Q: What does r²SCAN+D3(BJ)-ATM give for Cu2HgSnTe4 (space group I-42m) (+2.25% biaxial strain in the (001) plane)?
A: The computed VBM–CBM gap is 0.00 eV.

Q: What does HISS give for LiC<sub>2</sub>O<sub>2</sub> (space group #12)?
A: The computed VBM–CBM gap is 4.15 eV.

Q: What does HSE06 hybrid DFT give for Ca<sub>2</sub>CoPtN<sub>2</sub> (space group #47)?
A: The computed VBM–CBM gap is 0.00 eV.

Q: What does DFT-LDA give for TeP<sub>2</sub>O<sub>6</sub>F<sub>2</sub> (space group #147)?
A: The computed VBM–CBM gap is 3.73 eV.

Task: estimate the SCAN result for AuAlS2 (space group C2/c) (-0.75% biaxial strain in the (001) plane).
Answer: computed VBM–CBM gap 0.95 eV

Task: estimate the TASK result for RbKAuAs (space group Ama2) (at 6 GPa).
Answer: computed VBM–CBM gap 1.66 eV

Q: What does r2SCAN meta-GGA give for Ca6Mg2CuAg3 (space group I4mm)?
A: The computed VBM–CBM gap is 0.00 eV.

Q: What does HSE06 hybrid DFT give for PdNiIn (space group #129) (at the lattice parameters of PdNiGe)?
A: The computed VBM–CBM gap is 0.00 eV.